DFT results

- rutile TiO₂ with 1 Ti replaced by Sn in a supercell of 8 formula units, coherent (101) epilayer on RuO₂ substrate, SG P-1: r2SCAN+rVV10 (remark: not checked against measurements; for one orientation of the dopants) ΔE_strain relative to the unstrained structure 29.3 meV per formula unit, in-plane stress (σxx + σyy)/2 (tensile positive) -7.5 GPa, in-plane strain εa imposed through the basal lattice constant (tensile > 0) -3.12 %, in-plane strain imposed via lattice parameter c (positive = tensile) 4.13 %
- the gas-phase dissociation VCl2⁺ → VCl⁺ + Cl: ωB97M-V//ωB97X-D3(BJ) (remark: not checked against measurements) ΔE of dissociation at 0 K 2.98 eV
- isolated neutral P–W atom pair, lowest-lying state found, measured from the free-atom dissociation limit: scalar-relativistic CCSD(T) (remark: not checked against measurements) interaction energy at a separation of 0.45 Å 2165.4 eV, interaction energy at a separation of 0.5 Å 1555.6 eV, interaction energy at a separation of 0.6 Å 848.9 eV, interaction energy at a separation of 0.7 Å 500.7 eV, interaction energy at a separation of 0.8 Å 309.7 eV
- Si2N2O (space group Cmc21), vacancy of Si next to interstitial H, charge -2, spin 1/2, about C1 symmetry, nucleus: H with 1 O at 1.01 Å, part of the defect, 2.55 Å from the atom with the most spin: HSE06 hybrid DFT ¹H A-tensor principal component of least magnitude -3.17 MHz, ¹H principal hyperfine coupling constant (intermediate in magnitude) -4.18 MHz, ¹H principal hyperfine coupling constant (largest in magnitude) 7.59 MHz